Computed values

Compound	Symmetry	Case	Functional	Remark	Result
Pt12AgZn3	P4/mmm	neutral Zn vacancy (site 2 of 2), 32-atom cell	r2SCAN+SOC	-	DOS within ~0.4 eV of E_F 0.765 states/eV per atom
rhombohedral CaZnSbH	R-3m, no. 166	-	DFT-r2SCAN	-	orientationally averaged effective hole mass (harmonic average) 0.180 mₑ
tetragonal Mg3Sc4Hf	P4/mmm, no. 123	neutral vacant scandium site (VSc) (next to 8 Mg and 4 Sc), 32-atom supercell, elemental reference states	r2SCAN-L	doubtful: it includes the strain energy of another functional's geometry	defect formation enthalpy ΔH_f 1.55 eV
tetragonal AgAl3As2Te2	P-4m2, no. 115	tellurium-site iodine (ITe), 1 out of 8	DFT-r2SCAN	-	a-axis length 4.166 Å; lattice constant c 12.39 Å; mean distance between the dopant and its 4 nearest neighbours 3.031 Å; volumetric strain based on volume per atom 1.038 %